- HfZrO4 (Pc), N on O's site next to Y on Hf's site, polar orthorhombic phase, Hf and Zr in alternate (001) planes, charge 0, at a 3-fold site of O, C1 symmetry: RPBE at r²SCAN's lattice bond length N-O (at the defect) 1.539 Å